## InGaZnO4 in the amorphous phase, In atom (bonded to 4 O and 1 H; to 5 O without the defect; 1.97 Å from the defect) at an O vacancy holding one H (charge -1; as H on metal; the missing O was bonded to 1 In and 2 Zn; nearest metals Zn at 1.9 Å, In at 2.2 Å, Zn at 2.4 Å, Ga at 3.0 Å and Zn at 3.5 Å)
LAK on r2SCAN geometries results
remark: such values missed their lab check, which had only other elements; a learned potential made the glass; metals trap two of the electrons, and in HSE06 such forms are almost never as stable as charge +1
quadrupole coupling C_Q of ¹¹⁵In: -161 MHz